Crystal & Symmetry & Case & Theory & Remark & Formation energy [eV] \\
\hline
TaWSSe3 & P3m1 & neutral Ta vacancy, 24-atom cell, from the pure elements & PET-OMAD-S (machine-learned potential) & doubtful: it includes the strain energy of another functional's geometry & 4.72 \\
tetragonal Fe₆PtPd & P4/mmm, No. 123 & neutral Pt_Pd defect, vs. pure elements, 32 atoms/cell & DFT-r2SCAN & doubtful: it includes the strain energy of another functional's geometry & -0.62 \\
monoclinic Ti₅CN₄ & C2/m, No. 12 & neutral V_N defect (site 1 of 2), vs. pure elements, 30 atoms/cell & PET-OMAD-S (machine-learned potential) & - & 3.00 \\
rhombohedral SnGe₂Si₅ & R3m, No. 160 & neutral V_Sn defect, vs. pure elements, 32 atoms/cell & DFT-PBE & doubtful & 2.12 \\